* α-cristobalite SiO2(101) with a single-silanol density of 4.9 nm⁻², band of the rock of CH3 bonded to N (the higher in wavenumber of 2 such; one mode per cell) at the reacting site after the step O-HfCl3* + Me2NNH2 → O-HfCl2(NHNMe2)* + HCl (earlier: HfCl4 binds at O-H and loses Cl as HCl), supercell cross-section 1.6 nm²: DFT (PBEsol) (remark: such values missed their lab check in r2SCAN+rVV10; the product may have lower forms) ν̃_harm 1221 cm^-1
* (110)-oriented silicon with hydrogen surface termination outside the reaction site, band of the rock of CH3 bonded to Ga (mixed with the rock of CH3 bonded to Si; the highest in wavenumber of 3 such; one mode per cell) at the reacting site after the step Ga(CH3)3(g) → Ga(CH3)2* + CH3* (at two bonded surface atoms (bare Si and bare Si)), supercell cross-section 1.3 nm²: rev-vdW-DF2 (remark: the product may have lower forms) ν̃_harm 757 cm^-1
* β-phase Si3N4 (0001) surface with areal densities of 6.0 NH2/nm² and 6.0 NH/nm², band of the bend of CH bonded to two C and Ru (mixed with the wag of CH2 bonded to two C; the 3rd highest in wavenumber of 7 such; 2 modes per cell) at the reacting site after the step Ru(chd)(CO)3 → Ru(chd)(CO)2* + CO (chd = 1,3-cyclohexadiene), supercell cross-section 1.5 nm²: rev-vdW-DF2 (remark: such values missed their lab check in r2SCAN+rVV10; the product may have lower forms) intensity-weighted band centre (harmonic) 1117 cm^-1